DFT results

According to rev-vdW-DF2, the band of the symmetric C-H stretch of CH3 bonded to Si (3 modes per cell) at the reacting site after the step N-H* + SiMe3(NMe2) → N-SiMe3* + HNMe2 on amorphous Si3N4 surface terminated with 4.3 NH2 and 4.3 NH groups per nm² (1.2 nm² surface cell) (remark: such values missed their lab check in r2SCAN+rVV10; one small patch, and a learned potential made the glass; the product may have lower forms) has an intensity-weighted mean harmonic frequency of 2921 cm⁻¹.

According to r²SCAN+rVV10, the band of the O-H stretch of OH bonded to Mo (one mode per cell) at the reacting site after the step O-MoCl3(OH)* + H2O → O-MoCl2(OH)2* + HCl (earlier: MoCl5 binds at O-H and loses Cl as HCl, then H2O replaces the grafted group's Cl with OH, releasing HCl) on hydroxylated α-cristobalite SiO2(101) (single silanols, 4.9 OH/nm²) (1.6 nm² surface cell) (remark: such values missed their lab check in r2SCAN+rVV10; the product may have lower forms) has a harmonic frequency of 3701 cm⁻¹, a fundamental frequency in the Morse oscillator model of 3509 cm⁻¹ and an ω_harm (D in place of H) of 2694 cm⁻¹.

At the r²SCAN+rVV10 level, the band of the bend of SiH bonded to three Si (8 modes per cell) at the reacting site after the step SnCl4(g) → SnCl3* + Cl* (at two bonded surface atoms (bare Si and bare Si)) on Si(110) surface with all other sites capped by H (1.3 nm² surface cell) (remark: the product may have lower forms) shows an intensity-weighted mean harmonic frequency of 627 cm⁻¹ and an ω_harm (D in place of H) of 469 cm⁻¹.

According to r²SCAN+rVV10, the band of the umbrella of CH3 bonded to Ga (mixed with the umbrella of CH3 bonded to two Zn; one mode per cell) at the reacting site after the step AlMe2* → AlMe* + Me* (earlier: AlMe3 monomer dissociates at its bond to Me) on bare amorphous InGaZnO4 (1.2 nm² surface cell) (remark: such values missed their lab check in r2SCAN+rVV10; one small patch, and a learned potential made the glass; the product may have lower forms) has a harmonic frequency of 1223 cm⁻¹ and an ω_harm (D in place of H) of 951 cm⁻¹.